DFT results

[PET-OMat-S (machine-learned potential)] NbPd6Cu (Amm2): transverse speed of sound in a polycrystal = 2.418 km/s, elastic Debye temperature = 326.2 K
[rSCAN] CuHS (#39): hole mass (harmonic mean over directions) = 0.577 m_e